Computed values

* In2Sb2Te5 (R-3m): r²SCAN+rVV10 volume 34.3 Å³ per atom
* La2TaVO8 (Cm): r2SCAN formation energy -3.31 eV per atom
* ThBiEr2O4 (P4/mmm): r²SCAN, for the best-conducting or the mean polarisation energy of the lowest plasmon for the best-conducting or the mean polarisation 2.08 eV
* ZnMo2TiC2(10-10) surface (P63/mmc): r2SCAN surface energy 2.13 J/m²
* Ag2NOF7 (P1): HSE06 calculated least direct gap 3.43 eV
* SiTe (R3m): r2SCAN magnetic moment 0.00 μB per atom
* Al4Ir3Os (P4/mmm): the Boltzmann equation for a metal (r²SCAN, scaled by Ziman's formula, with PBEsol's spin-orbit correction) phonon-limited resistivity at 77 K by Ziman's formula in r2SCAN, with any correction for spin-orbit coupling 0.48 μΩ cm
* Cu3Ge (I4/mmm): r2SCAN share of the positive part of the expansion at 300 K that modes with a negative Grüneisen parameter cancel, by r2SCAN 0.00 %, mean linear thermal expansion at 300 K in the full quasi-harmonic approximation by r2SCAN 22.5 10⁻⁶/K, product of Young's modulus and the square of r2SCAN's mean linear expansion at 300 K 50.5 J/(m³ K²)
* SnGeSb2Te2 (P3m1): r²SCAN+rVV10 density 6.31 g/cm³, energy above competing phases 37 meV/atom, cohesive energy 3.12 eV/atom
* CIPS (InCuP2S6): r²SCAN+rVV10 bulk modulus 34 GPa
* RhNaGeO4 (P21/m), temperature: 300: Boltzmann equation in r²SCAN mean lattice thermal conductivity at 300 K by the Boltzmann equation in r2SCAN 12.15 W/(m K), lattice thermal conductivity in r2SCAN at 300 K in the worst direction 2.66 W/(m K), ratio of the lattice thermal conductivity in r2SCAN at 300 K in the best direction to that in the worst 6.8, mean width of the phonons, as a share of their frequency, in r2SCAN at 300 K 1.5 %, share of the lattice thermal conductivity that is tunnelling between modes at 300 K by the Boltzmann equation in r2SCAN 3.39 %
* ZnMg13Se14 (P3m1): r²SCAN+rVV10 volume 20.5 Å³ per atom